- trigonal Li2TeBr6 (space group No. 162): r2SCAN shifted to the HSE06 gap+SOC static index of refraction (electronic only) 2.36, ion-clamped dielectric constant 5.56, refractive index n (λ = 589 nm) 2.65, Δn(λ → ∞) 0.068, double refraction for 589 nm light 0.088, direct absorption onset at α = 1 μm⁻¹ 2.53 eV
- monoclinic K3ErY2O6 (space group No. 12): r2SCAN shifted to the HSE06 gap static index of refraction (electronic only) 1.79, ion-clamped dielectric constant 3.22, refractive index n (λ = 589 nm) 1.82, Δn(λ → ∞) 0.066, double refraction for 589 nm light 0.071, Abbe number Vd 44